Simulation summary

With PBEsol, we obtain for GaB$_{4}$AsP$_{3}$Sb (P1) a mean electronic relative permittivity of 11.31 and a long-wavelength refractive index (mean over directions) of 3.362.

With HSE06, we obtain for TaVPd2 (P4mm) a density of states within about 0.4 eV of the Fermi level of 0.621 states/eV per atom, a highest zone-centre vibration of the computed cell of 273.8 cm⁻¹ and an energy of mixing from TaPd and VPd in the P4/nmm structure of 16.50 meV/atom.